formula & space group & method & density [g/cc] & average nearest-neighbour interatomic distance [Å] & a [Å] & lattice constant b [Å] & c [Å] & mean Br–neighbor distance (2 nearest neighbors) [Å] \\
\hline
orthorhombic SnPbCs$_{2}$I$_{5}$Br & Pmmm, No. 47 & PBEsol & 4.699 & 3.283 & 6.024 & 6.181 & 12.40 & 3.012 \\